First-principles data

An unsupported 1.14-nm-thick nanosheet with (100) faces, made of Rh [Fm-3m] (6-layer slab) was studied in PBEsol on rescaled r2SCAN geometries, where its density of states at the Fermi level equals 1.28 states/(eV atom).